formula & case & functional & remark & O K-edge onset energy (σ = 0.25 Mb) [eV] & normalized first moment of the O K-edge XAS spectrum over 528–548 eV [eV] & E_peak (O K-edge XAS, peak 1 of 3) [eV] & absorption peak position E_peak at the O K edge (peak 2 of 3) [eV] & position of the 3rd of 3 oxygen K-edge X-ray absorption peaks [eV] \\
\hline
amorphous InGaZnO4 quenched at 3 K/ps & O atom (neighbours Ga at 2.00 Å (which has 5 O), Zn at 2.00 Å (4 O), Zn at 2.06 Å (4 O), In at 2.36 Å (6 O)), non-defective cell, melt-quench realization 3, spectrum broadened by 1 eV, photon energies calibrated using the experimental ZnO peak & r²SCAN with a full core hole & such values missed their lab check; a learned potential made the glass & 532.04 & 538.31 & 533.9 & 537.0 & 539.1 \\